1. amorphous InGaZnO4 of low density (5.53 g/cm³), In atom (with a share of the trapped electrons; neighbours O at 2.07, 2.19 and 2.23 Å; nearest metal In at 2.93 Å; 2.23 Å from the defect) at an O vacancy holding one H (charge -1; as H on metal; the missing O was bonded to 3 In and 1 Ga; nearest metals Ga at 2.0 Å, In at 2.2 Å, In at 2.3 Å, In at 2.7 Å and In at 3.0 Å): HSE06 ΔSCF on r2SCAN geometries (remark: not checked against measurements; a learned potential made the glass; metals trap two of the electrons, and in HSE06 such forms are almost never as stable as charge +1; without the cell's charged background, about 0.2 eV higher per unit of positive charge) EB(In 3d) − ⟨EB(In 3d, defect-free film)⟩ 0.00 eV
2. a-SiO2/a-InGaZnO4 stack, In atom (bonded to 4 O at 1.95 to 2.19 Å; 3.0 Å from the defect's centre; 0.4 Å into the amorphous SiO2 from the interface) at an O vacancy with added F (charge +1; 1.3 Å into the amorphous InGaZnO4 from the interface) in a stack: PBEsol ΔSCF on HSE06 geometries (remark: atoms' shifts narrowly missed their lab check; one small model of the interface; includes a wider rearrangement of the stack; includes this model's interface dipole) core-level shift (CLS) of In 3d from its mean binding energy inside the pristine (defect-free) amorphous InGaZnO4 0.86 eV, In 3d core-level shift in the initial-state approximation, relative to the average for atoms inside the amorphous InGaZnO4 in the absence of the defect 0.57 eV, final-state shift ΔEFS(In 3d) vs. the mean line inside a-InGaZnO4 without the defect 0.29 eV
3. cubic InP (F-43m), indium–phosphorus divacancy (VIn–VP), charge -2, atom: In with 4 P at 2.52 to 2.59 Å, 4.0 Å from the defect: HSE06 ΔSCF on r2SCAN geometries (remark: such values missed their lab check, which had only other elements; one k-point can split like atoms by about 0.3 eV) EB(In 3d) − EB(In 3d, perfect crystal) -0.74 eV
4. amorphous In-Ga mixed oxide with a molar In-to-Ga ratio of 2:1, In atom (neighbours O at 2.11, 2.20, 2.22, 2.22 and 2.32 Å; H at 1.94 Å; nearest metal Ga at 3.06 Å; 1.94 Å from the defect) at an O vacancy holding one H (charge +1; as H on metal; the missing O was bonded to 3 In and 1 Ga; nearest metals In at 2.1 Å, Ga at 2.1 Å, In at 2.4 Å, In at 2.6 Å and In at 3.3 Å): r2SCAN ΔSCF (remark: not checked against measurements; a learned potential made the glass; without the cell's charged background, about 0.2 eV higher per unit of positive charge) EB(In 3d) − ⟨EB(In 3d, defect-free film)⟩ 0.44 eV
5. amorphous phase of In-Ga-Zn-O with 2:1:1 cation stoichiometry, In atom (with a share of the trapped electrons; neighbours O at 2.10, 2.11, 2.13 and 2.54 Å; nearest metal In at 2.98 Å; 1.7 Å from the defect) at an O vacancy (charge 0; the missing O was bonded to 4 In; nearest metals In at 1.7 Å, In at 1.9 Å, In at 2.4 Å, In at 2.7 Å and In at 3.6 Å): HSE06 ΔSCF on r2SCAN geometries (remark: not checked against measurements; a learned potential made the glass) EB(In 3d) − ⟨EB(In 3d, defect-free film)⟩ -0.37 eV
6. amorphous In-Ga oxide (In:Ga = 3:1), In atom (neighbours O at 2.13, 2.14, 2.16 and 2.18 Å; H at 1.77 Å; nearest metal In at 3.18 Å; 1.77 Å from the defect) at interstitial H (charge -1; as H on metal; nearest metals In at 1.8 Å, In at 2.0 Å, Ga at 3.3 Å, Ga at 3.4 Å and Ga at 3.5 Å): HSE06 ΔSCF on r2SCAN geometries (remark: not checked against measurements; a learned potential made the glass; usually not the lowest form at this charge; includes a lasting rearrangement of the glass; without the cell's charged background, about 0.2 eV higher per unit of positive charge) EB(In 3d) − ⟨EB(In 3d, defect-free film)⟩ -0.12 eV
7. amorphous In-Ga-Zn oxide (In:Ga:Zn = 5:1:6), In atom (with a share of the trapped electrons; neighbours O at 2.06, 2.25 and 2.33 Å; nearest metal In at 2.88 Å; 3.65 Å from the defect) at interstitial H (charge -1; as a hydroxyl; nearest metals Zn at 2.4 Å, Zn at 2.5 Å, In at 2.7 Å, Zn at 2.9 Å and Zn at 3.3 Å): r2SCAN ΔSCF (remark: not checked against measurements; a learned potential made the glass; it may ionize in a larger cell; metals trap two of the electrons, and in HSE06 such forms are almost never as stable as charge +1; without the cell's charged background, about 0.2 eV higher per unit of positive charge) EB(In 3d) − ⟨EB(In 3d, defect-free film)⟩ -0.37 eV
8. amorphous phase of In-Ga-Zn-O with 3:1:2 cation stoichiometry, In atom (with a share of the trapped electrons; neighbours O at 2.09, 2.17, 2.31, 2.42 and 2.45 Å; nearest metal In at 3.03 Å; 1.65 Å from the defect) at an O vacancy (charge 0; the missing O was bonded to 2 In and 1 Ga; nearest metals In at 1.5 Å, In at 1.6 Å, Ga at 2.9 Å, Ga at 3.1 Å and In at 3.4 Å): r2SCAN ΔSCF (remark: not checked against measurements; a learned potential made the glass; it may ionize in a larger cell; includes a lasting rearrangement of the glass) EB(In 3d) − ⟨EB(In 3d, defect-free film)⟩ -0.31 eV
9. amorphous In-Ga mixed oxide with a molar In-to-Ga ratio of 1:1, In atom (with a share of the trapped electrons; neighbours O at 2.16, 2.20, 2.24, 2.25 and 2.30 Å; nearest metal Ga at 2.95 Å; 3.12 Å from the defect) at an O vacancy holding one H (charge -1; as H on metal; the missing O was bonded to 1 In and 2 Ga; nearest metals Ga at 1.9 Å, Ga at 2.0 Å, In at 2.2 Å, In at 3.1 Å and Ga at 3.2 Å): HSE06 ΔSCF on r2SCAN geometries (remark: not checked against measurements; a learned potential made the glass; it may ionize in a larger cell; metals trap two of the electrons, and in HSE06 such forms are almost never as stable as charge +1; without the cell's charged background, about 0.2 eV higher per unit of positive charge) EB(In 3d) − ⟨EB(In 3d, defect-free film)⟩ -0.43 eV
10. amorphous In-Zn mixed oxide with a molar In-to-Zn ratio of 5:1, In atom (with a share of the trapped electrons; neighbours O at 2.16, 2.19 and 2.25 Å; nearest metal In at 3.01 Å; 1.9 Å from the defect) at an O vacancy (charge 0; the missing O was bonded to 3 In; nearest metals In at 1.9 Å, In at 2.5 Å, In at 2.5 Å, In at 3.1 Å and In at 3.3 Å): HSE06 ΔSCF on r2SCAN geometries (remark: not checked against measurements; a learned potential made the glass; it may ionize in a larger cell) EB(In 3d) − ⟨EB(In 3d, defect-free film)⟩ -0.41 eV
11. amorphous phase of In-Ga-Zn-O with 10:1:1 cation stoichiometry, In atom (with a share of the trapped electrons; neighbours O at 2.16, 2.22, 2.31 and 2.41 Å; nearest metal In at 3.19 Å; 1.85 Å from the defect) at an O vacancy (charge 0; the missing O was bonded to 3 In; nearest metals In at 1.9 Å, In at 2.0 Å, In at 2.3 Å, In at 3.5 Å and In at 3.8 Å): HSE06 ΔSCF on r2SCAN geometries (remark: not checked against measurements; a learned potential made the glass; it may ionize in a larger cell) EB(In 3d) − ⟨EB(In 3d, defect-free film)⟩ -0.44 eV
12. bixbyite In2O3 (Ia-3), interstitial F, charge -1, atom: In with 6 O at 2.15 to 2.32 Å and 1 F at 2.23 Å, 2.2 Å from the defect: r2SCAN ΔSCF (remark: such values missed their lab check, which had only other elements) In 3d BE shift referenced to the same crystallographic site in the pristine host -0.33 eV, In 3d binding energy minus its site-averaged value in the defect-free lattice -0.32 eV, initial-state component of the indium 3d XPS chemical shift, referenced to the same crystallographic site in the defect-free host -0.38 eV, screening contribution to the In 3d binding-energy shift with respect to the corresponding site in the pristine crystal 0.05 eV
13. amorphous In-Zn mixed oxide with a molar In-to-Zn ratio of 1:1, In atom (neighbours O at 2.11, 2.15, 2.25 and 2.31 Å; H at 1.80 Å; nearest metal Zn at 3.06 Å; 1.8 Å from the defect) at an O vacancy holding one H (charge -1; as H on metal; the missing O was bonded to 2 In and 1 Zn; nearest metals In at 1.9 Å, Zn at 2.1 Å, In at 2.2 Å, In at 3.2 Å and Zn at 3.6 Å): LAK ΔSCF on r2SCAN geometries (remark: not checked against measurements; a learned potential made the glass; the structure isn't a minimum in HSE06; it may ionize in a larger cell; metals trap two of the electrons, and in HSE06 such forms are almost never as stable as charge +1; without the cell's charged background, about 0.2 eV higher per unit of positive charge) EB(In 3d) − ⟨EB(In 3d, defect-free film)⟩ 0.51 eV
14. amorphous phase of In-Ga-Zn-O with 3:2:1 cation stoichiometry, In atom (neighbours O at 2.07, 2.10, 2.11, 2.13 and 2.34 Å; nearest metal Zn at 2.94 Å; 2.56 Å from the defect) at interstitial H (charge +1; as a hydroxyl; nearest metals In at 2.6 Å, Ga at 2.6 Å, In at 2.8 Å, In at 3.1 Å and In at 3.1 Å): HSE06 ΔSCF on r2SCAN geometries (remark: not checked against measurements; a learned potential made the glass; includes a lasting rearrangement of the glass; without the cell's charged background, about 0.2 eV higher per unit of positive charge) EB(In 3d) − ⟨EB(In 3d, defect-free film)⟩ 0.03 eV
15. amorphous phase of In-Ga-Zn-O with 1:2:1 cation stoichiometry, In atom (with a share of the trapped electrons; neighbours O at 2.07, 2.11, 2.20, 2.23 and 2.32 Å; nearest metal In at 2.76 Å; 2.04 Å from the defect) at an O vacancy (charge 0; the missing O was bonded to 3 In; nearest metals In at 1.8 Å, In at 2.0 Å, In at 2.6 Å, Ga at 3.4 Å and Ga at 4.0 Å): r2SCAN ΔSCF (remark: not checked against measurements; a learned potential made the glass; includes a lasting rearrangement of the glass) EB(In 3d) − ⟨EB(In 3d, defect-free film)⟩ -0.93 eV
16. amorphous phase of In-Ga-Zn-O with 1:3:2 cation stoichiometry, In atom (neighbours O at 1.96, 2.08, 2.10 and 2.14 Å; nearest metal Ga at 3.14 Å; 2.45 Å from the defect) at an O vacancy (charge +2; the missing O was bonded to 1 In, 1 Ga and 2 Zn; nearest metals In at 2.4 Å, Zn at 2.5 Å, Zn at 2.8 Å, Ga at 3.0 Å and Ga at 3.3 Å): HSE06 ΔSCF on r2SCAN geometries (remark: not checked against measurements; a learned potential made the glass; without the cell's charged background, about 0.2 eV higher per unit of positive charge) EB(In 3d) − ⟨EB(In 3d, defect-free film)⟩ 0.30 eV
17. a-Al2O3/a-In3GaZn2O8 stack, In atom (bonded to 5 O at 2.01 to 2.30 Å; 6.2 Å into the amorphous In3GaZn2O8 from the interface) in a stack: r2SCAN ΔSCF on HSE06 geometries (remark: atoms' shifts narrowly missed their lab check; one small model of the interface) In 3d BE shift (reference: mean peak position inside the amorphous In3GaZn2O8 film) 0.20 eV
18. amorphous phase of In-Ga-Zn-O with 4:2:3 cation stoichiometry, In atom (with a share of the trapped electrons; neighbours O at 2.11, 2.12, 2.17 and 2.20 Å; nearest metal Zn at 2.60 Å; 2.17 Å from the defect) at an O vacancy holding one H (charge -1; as H on metal; the missing O was bonded to 1 In, 1 Ga and 2 Zn; nearest metals Zn at 1.6 Å, In at 2.0 Å, In at 2.2 Å, Zn at 2.3 Å and Ga at 3.0 Å): HSE06 ΔSCF on r2SCAN geometries (remark: not checked against measurements; a learned potential made the glass; it may ionize in a larger cell; metals trap two of the electrons, and in HSE06 such forms are almost never as stable as charge +1; without the cell's charged background, about 0.2 eV higher per unit of positive charge) EB(In 3d) − ⟨EB(In 3d, defect-free film)⟩ -0.09 eV
19. amorphous In-Ga-Zn oxide (In:Ga:Zn = 2:1:3), In atom (neighbours O at 2.10, 2.12, 2.14, 2.15 and 2.20 Å; nearest metal Zn at 3.04 Å), defect-free, quenched sample 2: r2SCAN ΔSCF (remark: not checked against measurements; a learned potential made the glass) EB(In 3d) − ⟨EB(In 3d, defect-free film)⟩ 0.31 eV
20. amorphous phase of In-Ga-Zn-O with 4:1:1 cation stoichiometry, In atom (neighbours O at 2.13, 2.22, 2.25, 2.27 and 2.36 Å; H at 1.91 Å; nearest metal Ga at 3.17 Å; 1.91 Å from the defect) at an O vacancy holding one H (charge +1; as H on metal; the missing O was bonded to 3 In and 1 Ga; nearest metals In at 2.1 Å, Ga at 2.2 Å, In at 2.3 Å, In at 2.7 Å and Zn at 3.0 Å): LAK ΔSCF on r2SCAN geometries (remark: not checked against measurements; a learned potential made the glass; without the cell's charged background, about 0.2 eV higher per unit of positive charge) EB(In 3d) − ⟨EB(In 3d, defect-free film)⟩ 0.54 eV
21. amorphous phase of In-Ga-Zn-O with 5:1:3 cation stoichiometry, In atom (neighbours O at 2.15, 2.21, 2.22, 2.34 and 2.48 Å; H at 1.86 Å; nearest metal Zn at 3.12 Å; 1.86 Å from the defect) at an O vacancy holding one H (charge +1; as H on metal; the missing O was bonded to 3 In and 1 Zn; nearest metals In at 2.0 Å, In at 2.2 Å, Zn at 2.2 Å, In at 2.7 Å and In at 3.5 Å): LAK ΔSCF on r2SCAN geometries (remark: not checked against measurements; a learned potential made the glass; without the cell's charged background, about 0.2 eV higher per unit of positive charge) EB(In 3d) − ⟨EB(In 3d, defect-free film)⟩ 0.37 eV
22. amorphous phase of In-Ga-Zn-O with 2:2:1 cation stoichiometry, In atom (neighbours O at 2.10, 2.14, 2.15 and 2.18 Å; H at 1.98 Å; nearest metal Ga at 3.21 Å; 1.98 Å from the defect) at interstitial H (charge -1; as H on metal; nearest metals In at 2.0 Å, Ga at 2.1 Å, In at 2.2 Å, Ga at 2.6 Å and Ga at 3.0 Å): HSE06 ΔSCF on r2SCAN geometries (remark: not checked against measurements; a learned potential made the glass; usually not the lowest form at this charge; without the cell's charged background, about 0.2 eV higher per unit of positive charge) EB(In 3d) − ⟨EB(In 3d, defect-free film)⟩ -0.18 eV
23. amorphous phase of In-Ga-Zn-O with 3:1:1 cation stoichiometry, In atom (neighbours O at 2.07, 2.10, 2.10, 2.14 and 2.43 Å; nearest metal Ga at 3.38 Å; 2.8 Å from the defect) at interstitial H (charge +1; as a hydroxyl; nearest metals In at 2.5 Å, In at 2.8 Å, In at 2.9 Å, In at 3.1 Å and In at 3.1 Å): HSE06 ΔSCF on r2SCAN geometries (remark: not checked against measurements; a learned potential made the glass; without the cell's charged background, about 0.2 eV higher per unit of positive charge) EB(In 3d) − ⟨EB(In 3d, defect-free film)⟩ 0.57 eV
24. amorphous In-Zn mixed oxide with a molar In-to-Zn ratio of 2:1, In atom (with a share of the trapped electrons; neighbours O at 2.04, 2.18 and 2.31 Å; nearest metal In at 2.71 Å; 3.06 Å from the defect) at interstitial H (charge -1; as a hydroxyl; nearest metals Zn at 2.2 Å, In at 2.6 Å, Zn at 2.9 Å, In at 3.1 Å and In at 3.1 Å): LAK ΔSCF on r2SCAN geometries (remark: not checked against measurements; a learned potential made the glass; the structure isn't a minimum in HSE06; it may ionize in a larger cell; metals trap two of the electrons, and in HSE06 such forms are almost never as stable as charge +1; includes a lasting rearrangement of the glass; without the cell's charged background, about 0.2 eV higher per unit of positive charge) EB(In 3d) − ⟨EB(In 3d, defect-free film)⟩ -0.15 eV
25. amorphous In-Ga mixed oxide with a molar In-to-Ga ratio of 1:5, random atom, non-defective: LAK ΔSCF on r2SCAN geometries (remark: not checked against measurements; a learned potential made the glass) In 3d core-level binding energy shift relative to the In average in the defect-free film (maximum over 4 sites) 0.39 eV, 1σ width of the In 3d core-level shift (CLS) distribution for 4 sites 0.35 eV, O 1s XPS binding-energy shift from the element's mean in the defect-free film (16-site average) -0.08 eV, lowest of 16 site-resolved oxygen 1s binding-energy shifts, with the oxygen mean in the defect-free film taken as zero -0.87 eV, O 1s core-level binding energy shift relative to the O average in the defect-free film (maximum over 16 sites) 0.77 eV, 1σ width of the O 1s core-level shift (CLS) distribution for 16 sites 0.40 eV
26. amorphous phase of In-Ga-Zn-O with 1:4:1 cation stoichiometry, In atom (with a share of the trapped electrons; neighbours O at 2.18, 2.19, 2.23 and 2.34 Å; nearest metal Ga at 2.60 Å; 2.74 Å from the defect) at interstitial H (charge -1; as a hydroxyl; nearest metals Ga at 2.4 Å, Ga at 2.4 Å, Ga at 2.5 Å, In at 2.7 Å and In at 2.9 Å): HSE06 ΔSCF on r2SCAN geometries (remark: not checked against measurements; a learned potential made the glass; metals trap two of the electrons, and in HSE06 such forms are almost never as stable as charge +1; includes a lasting rearrangement of the glass; without the cell's charged background, about 0.2 eV higher per unit of positive charge) EB(In 3d) − ⟨EB(In 3d, defect-free film)⟩ -0.08 eV